First-principles data

| crystal | symmetry | system | method | remark | result | experimental value |
|---|---|---|---|---|---|---|
| VTeS | P2/m, #10 | spins antiparallel between neighbouring (010) planes | rVV10 | - | average DOS within approximately ±0.4 eV of the Fermi level 0.690 states/eV per atom; electron spin polarization in an energy window around E_F 14.21 %; maximum local spin moment 1.058 Bohr magnetons; energy difference E − E_FM (reference initialized as FM) 0.00 meV per V atom | - |
| GaFeO4 | P2_1/c, #14 | at the lattice parameters of RuGaO4 | vdW-DF-cx | - | average DOS within approximately ±0.4 eV of the Fermi level 0.389 states/eV per atom; electron spin polarization in an energy window around E_F -17.76 %; maximum local spin moment 2.164 Bohr magnetons | - |
| Rh5NiCu4 | P3m1 | on the lattice of Co5NiCu4 | HSEsol | - | average DOS within approximately ±0.2 eV of the Fermi level 0.665 states/eV per atom | - |
| C4H3OsO4P | Cc, #9 | - | rVV10 | - | frequency of the lowest Γ-point optical mode (negative values denote imaginary frequencies) 40.87 1/cm | - |
| Ni6Ti4ScMg | I4/mmm, #139 | -0.8% [110] uniaxial strain | r2SCAN | - | mean lateral strain ε_lat 0.305 % | - |
| SnCd3S3Te | Amm2, #38 | - | r2SCAN | - | E_f -0.51 eV/atom | - |
| Ti3ZrBi2P2 | P3m1 | - | PET-OMat-S (machine-learned potential) | - | frequency of the lowest Γ-point optical mode (negative values denote imaginary frequencies) 65.04 1/cm | - |
| KO | P6_3/mmc, #194 | - | PBEsol | - | ρ_calc 2.588 g/cm3; average nearest-neighbour interatomic distance 2.127 Å; lattice parameter a 4.280 Å; unit-cell parameter c 8.911 Å; mean bond length between the K site and its 6 nearest neighbours 2.730 Å | KO (Cmce): density = 2.4 g/cm³ |
| TiSi2O6 | C222, #21 | at p = 5 GPa | r2SCAN0 | - | calculated E_g^dir 7.414 eV | - |
| SnSe2 | Pa-3 | - | rVV10 | - | E_f -0.26 eV/atom | SnSe2 (P-3m1): formation enthalpy = -124.7 kJ/mol (298 K) |
| AlYLaMg | P-43m, #215 | - | PBEsol | - | E_f -0.25 eV/atom | - |
| AgScGe2 | P4/nmm, #129 | - | r2SCAN | - | average DOS within approximately ±0.2 eV of the Fermi level 0.438 states/eV per atom; G_VRH 45.11 GPa; isotropic Young's modulus in the Voigt–Reuss–Hill (VRH) scheme 116.1 GPa; elastic stiffness c11 143.0 GPa; elastic stiffness c12 82.69 GPa; elastic stiffness c13 60.78 GPa | - |
| CrGeF4 | C2/c, #15 | - | PBEsol | not the ground state | calculated electronic band gap 0.31 eV | - |
| AlGa2BN4 | P-6m2, #187 | - | vdW-DF3-opt1 | doubtful: it includes the strain energy of another functional's geometry | E_f -0.36 eV/atom | - |
| Sc4GaC2Bi | P-6m2, #187 | at the lattice parameters of Sc4GaC2Sb | r2SCAN | - | bulk modulus 106 GPa | - |
| PdTe2 | Pa-3, #205 | at p = 4 GPa | r2SCAN | doubtful: two programs disagree under PBEsol | refractive index at 193 nm 1.634 | - |